Calculated properties

DFT-LDA predicts that ZnGa2SiAs4 (I-42m) has a formation energy of -0.25 eV per atom. MACE-MPA-0+D3(BJ) (machine-learned potential) predicts that Li1 Pb1 Rh1 Ti1 (F-43m) has a volume of 15.6 Å³ per atom. PBEsol+DMFT gives Fe2Co2Ni (R3m) a largest lasting moment of a d shell in the paramagnet of 1.832 μB, a largest instantaneous moment of a d shell of 2.396 μB and a mass enhancement of the quasiparticles of 3.105. HSE gives thallium-site zinc (9-fold site) in Gd1 Te6 Tl9 (I4/m) (substituted fraction x = 1/18) (remark: doubtful) a net spin moment of the cell of 14.25 μB and a largest spin moment on one atom of 7.082 μB.